[PET-OMAD-S (machine-learned potential)] ZrCoSi [Pnma], (100) in-plane biaxial strain of +3%, no out-of-plane cell relaxation: E_strain = 29.42 meV per atom, average in-plane stress (σxx + σyy)/2 (tensile > 0) = 10.25 GPa
[r²SCAN] CuAl2S3I [Cm], uniaxial [100] strain of +4.5%, laterally clamped: E_strain = 12.47 meV per atom, uniaxial stress (+ tensile, − compressive) = 3.826 GPa